formula	symmetry	case	functional	ΔEf [eV per atom]
SrLaVO4	#9	-	r2SCAN	-3.2
CaNb4Pd2	#123	-	r2SCAN	-0.2
MnFe3In3GaO12	#194	-	r²SCAN+U	-1.9
FeAgAl2	#123	-	r2SCAN	-0.2
V2OS3	Pm	-	r²SCAN+rVV10	-1.4
Ta3Ni9Al4	Pm-3m	-	r2SCAN	-0.4
In2Sb2S	#166	-	rev-vdW-DF2	0.0
Sc2SiSe5	#70	-	r²SCAN+rVV10	-1.4
Sc2ZrTaN5	#2	-	r2SCAN	-1.8
Y2Zn2TaN5	#5	-	r²SCAN+rVV10	-1.3
CaMg15Si8	#6	-	r2SCAN	-0.2
AuAlTeO6	#10	spin-unpolarized	r2SCAN	-1.4
ZnFeInO4	#12	-	r²SCAN+U	-1.8
HfSbSiSe6	#2	-	HSE06+D3	-0.7
InGeO	P21/m	-	r2SCAN	-1.0
PdCuC	#63	-	r2SCAN	0.0
Tl6Ba6Hf4IrTa7O36	#164	-	r2SCAN	-2.9
BaAg3P	#156	-	r2SCAN	-0.5
HfFe3Ag2As4	P21/m	-	r²SCAN+rVV10	-0.2
Bi2Po2Te	#62	-	r²SCAN+rVV10	-0.1
Ba2Sb2Te5	C2221	-	r2SCAN	-0.9
CaGe2Bi2	#2	-	r2SCAN	-0.3
FeGeS2	#15	-	r²SCAN+rVV10	-0.4
Ca4AuSb3	#15	-	r2SCAN	-1.1
Co2B6O9F3(NO3)	#1	-	r²SCAN+U+rVV10	-2.1
Na2Cd12S15	#1	-	r²SCAN+rVV10	-0.8
GaTiO3	Pbca	-	r²SCAN+U	-2.7
SnMo3SiN5	#147	spin-unpolarized	r²SCAN+rVV10	-0.6
InTa2N2	#14	-	r2SCAN	-1.0
Al5N4	#119	-	r2SCAN	-1.4
GaMoO4	I41md	-	r²SCAN+U	-2.0
Y4CoSi2	#174	-	r2SCAN	-0.6